Simulation summary

Formula  Space group  System  Method  Remark  Maximum site-projected spin moment [μB]
beta-Ni2P2O7  -  (110) facet, 14.9-Å-thick slab  sX-LDA  not the ground state  1.855
LiVSi2O6 pyroxene  -  (001) facet, 9.9-Å-thick slab  HSE  -  1.607
CsScMnBr6  P312  -  HSE  -  4.670
KNiIrCl6  P312  -  GGA-PBEsol  -  1.403